Computed values

HSE gives Al on C's site next to a vacancy of C in C (Fd-3m) (charge -2, spin 1/2, about C2h symmetry, nucleus: C with 3 C at 1.51 to 1.53 Å and 1 Al at 2.00 Å, 2.72 Å from the atom with the most spin, mean of 2 alike) a principal ¹³C hyperfine value (smallest in size) of -5.08 MHz, a principal ¹³C hyperfine value (middle in size) of -5.12 MHz, a principal ¹³C hyperfine value (largest in size) of -5.40 MHz and a core-polarization part of the isotropic ¹³C hyperfine coupling of 0.06 MHz.
HSE predicts that the Be–B complex (Be<sub>Si</sub>–B<sub>Si</sub>) in 4H-SiC (4H polytype, charge 0, spin 1/2, on the hexagonal site of Si and the hexagonal site of Si, about C1 symmetry, nucleus: C with 4 Si at 1.89 to 1.93 Å, 3.06 Å from the atom with the most spin) (remark: the cell is far too small for this state) has a principal ¹³C hyperfine value (smallest in size) of -0.52 MHz, a principal ¹³C hyperfine value (middle in size) of -0.58 MHz, a principal ¹³C hyperfine value (largest in size) of 10.3 MHz and a core-polarization part of the isotropic ¹³C hyperfine coupling of -4.17 MHz.